crystal & symmetry & theory & magnetic moment [μB/atom] \\
\hline
GaGeAs & Imm2 & r²SCAN+rVV10 & 0.0 \\